Formula & Symmetry & Functional & Remark & Result \\
\hline
VW$_4$Si$_3$ (110) surface & I4/mcm, No. 140 & r2SCAN meta-GGA & - & surface energy γ 2.33 J m⁻² \\
CuInO(AsO$_4$) & C2/c, No. 15 & r2SCAN+rVV10 & - & magnetic moment per atom 0.00 μ_B/atom \\
SmCuHg & P6$_3$/mmc, No. 194 & r2SCAN meta-GGA & 4f moments left out & magnetic moment per atom 0.00 μ_B/atom \\
NbWCo$_2$ & R3m, No. 160 & r2SCAN meta-GGA & the magnetic order is undecided & magnetic moment per atom 0.34 μ_B/atom \\